## (O2)_i in a-InGaZnO4 (270 K/ps quench), at a void-edge site hosting molecular O2 (S = 1) at q = 0, one O coordinated to In at 2.52 Å and the other to no metal
HSE06 results
remark: a learned potential made the glass; not checked against measurements, and a related check on crystals missed; one site in one model
effective U of the defect: 0.52 eV